Simulation summary

[LDA] VNbSe4 [P-6m2], -1.6% biaxial strain in the (0001) plane: DOS within ~0.2 eV of E_F = 0.810 states/eV per atom, spin polarization near E_F = -12.90 %, largest local magnetic moment (spin contribution) = 0.622 μ_B
[r2SCAN] Pd8GeSi7 [Cm], on the lattice of Ni8GeSi7: DOS within ~0.4 eV of E_F = 0.196 states/eV per atom
[PBE] WMoN2 [Pmm2], -3% biaxial strain in the (100) plane: volume = 9.9 Å³ per atom
[PET-MAD-S 1.6 (machine-learned potential)] ZrNi4As2 [P4_2/mnm, tetragonal], biaxially strained by -2% in the (001) plane: volume = 12.9 Å³ per atom
[PBEsol] ZrVSi2 [Pmmm]: volume = 15.1 Å³ per atom
[PBE] Y2CdP2Br2 [R3m, rhombohedral]: computed minimum direct band gap = 0.525 eV
[Stillinger-Weber (force field)] Cd5S2Se2Te [I-4m2, tetragonal]: volume = 27.6 Å³ per atom
[PBE] NiHgPb4 [I422, tetragonal]: volume = 26.3 Å³ per atom
[PET-MAD-S 1.6+D3(BJ) (machine-learned potential)] HfPtS4 [P2/m, monoclinic], -1.5% uniaxial deformation along [100]: volume = 20.3 Å³ per atom
[PET-OMat-S (machine-learned potential)] TiNb2N3 [C2/m], -2.4% biaxial strain in the (001) plane: volume = 10.4 Å³ per atom
[PBE] ordered Sn0.5Si0.5O2 [F-43m, cubic] (remark: without LO-TO splitting): highest Γ-point phonon frequency = 1045 cm^-1
[mBJ] CdIn2Se4 [P-42m]: computed minimum direct band gap = 1.868 eV; vs experimental value: smallest direct gap = 1.73 eV (α, absorption edge)
[GLLB-SC] ordered W0.25Mo0.75S2 [Pmm2, orthorhombic]: harmonic average of the effective mass of holes over crystal directions = 0.823 m_0
[PBEsol] Al (aluminium) [Fm-3m, cubic]: incompressibility = 83 GPa; vs experimental value: bulk modulus = 75 GPa (pure, soft)
[PBEsol] In3AlGa2P6 [P31m]: electron effective mass m* = 0.13 m_0
[PBEsol] GeSb2Se2Te2 [Imm2]: volume = 28.5 Å³ per atom
[SevenNet-0 (machine-learned potential)] Ba4TlCdSn2 [R-3m, rhombohedral]: second-order elastic constant C44 = 4.64 GPa
[WC] ordered Ga0.75Al0.25P [P3m1, trigonal], +2% strain along the [0001] axis, no transverse cell relaxation: electron effective mass m* = 0.28 m_0
[LDA] CdPbTe2 [P-4m2, tetragonal]: harmonic average of the effective mass of holes over crystal directions = 0.510 m_0
[PBE] TiMn2 [P6_3/mmc, hexagonal]: DOS within ~0.4 eV of E_F = 1.334 states/eV per atom
[PET-OMat-S (machine-learned potential)] H2PbCr2As2O10 [C2/m, monoclinic]: polycrystalline shear modulus in the Voigt-Reuss-Hill approximation = 43.46 GPa, E_VRH = 111.0 GPa, Poisson's ratio (Voigt–Reuss–Hill average) = 0.277, longitudinal wave speed c_L in a polycrystal = 5.263 km/s, S-wave velocity of the polycrystalline material = 2.924 km/s, Debye temperature (elastic) = 423.8 K
[r2SCAN] Sb [Pm-3m], at 6 GPa: ⟨v_F⟩ = 17.09 10⁵ m/s
[PBE] TlCuO [Cmcm, orthorhombic] (remark: doubtful: it relaxed to a cell whose proportions differ from the given one's by over 8%): volume = 20.8 Å³ per atom
[PBE] Ba3TaHf2O9 [P4/mmm, tetragonal]: volume = 14.6 Å³ per atom
[PBEsol] HgZnSeTe [P3m1]: lattice parameter a = 4.275 angstrom, unit-cell edge length c = 7.144 angstrom, density = 6.941 g/cm^3, mean nearest-neighbour distance = 2.591 angstrom
[r²SCAN+D3(BJ)] NbBr4 (niobium(IV) bromide) [C2/m, monoclinic], +4.5% equibiaxial strain in (100), other strain components zero: computed minimum direct band gap = 1.056 eV
[PBE0@PBE] ordered Si0.25Ge0.75C [P-43m, cubic], +1% uniaxial deformation along [001]: computed minimum direct band gap = 3.065 eV
[rev-vdW-DF2] WMoTe4 [P-3m1]: volume = 25.6 Å³ per atom
[SCAN] ScNbS3 [R-3] (remark: doubtful: it includes the strain energy of another functional's geometry): E_f = -1.61 eV/atom
[MACE-MPA-0 (machine-learned potential)] BaAu4Sb2 [R-3m, rhombohedral]: E_f = -0.35 eV/atom
[PBEsol] NbSi3C2Ge2 [P3m1, trigonal], external pressure of 6 GPa: lattice parameter a = 3.000 angstrom, unit-cell edge length c = 28.28 angstrom, density = 5.222 g/cm^3, mean nearest-neighbour distance = 2.106 angstrom, distance from silicon to the closest atom in its first coordination shell = 1.817 angstrom, ΔV/V_0 = -3.997 %
[MACE-MPA-0 (machine-learned potential)] CdHg4S5 [I-4m2]: minimum optical phonon frequency ω_min at the Γ point (imaginary modes negative) = 23.27 cm^-1